Ca2AsI (R-3m) | hybrid DFT (HSE06) | theoretical smallest valence-to-conduction band separation at the same k-point: 2.56 eV